First-principles data

Ge diffusion along the Σ9 (221)[1-10] STGB in fcc Au by DFT-r2SCAN (remark: this method missed its lab check) => excess energy of Ge on a substitutional site over the most favorable Ge configuration there 0.00 eV, energy difference between the substitutional Ge–vacancy pair on Au sites and the most stable state of Ge there 0.23 eV, relative stability of the Ge interstitial/interstitialcy (energy above the lowest-energy Ge state there) 0.15 eV
Ge diffusion in fcc Al (bulk) by DFT-PBEsol (remark: the same calculation in r2SCAN missed its lab check) => excess energy of Ge on a substitutional site over the most favorable Ge configuration there 0.00 eV, energy difference between the substitutional Ge–vacancy pair on Al sites and the most stable state of Ge there 0.65 eV
Ge diffusion along the Σ5 (210)[001] symmetric tilt grain boundary in fcc Cu by DFT-r2SCAN (remark: this method missed its lab check) => excess energy of Ge on a substitutional site over the most favorable Ge configuration there 0.00 eV, energy difference between the substitutional Ge–vacancy pair on Cu sites and the most stable state of Ge there 0.43 eV, relative stability of the Ge interstitial/interstitialcy (energy above the lowest-energy Ge state there) 0.28 eV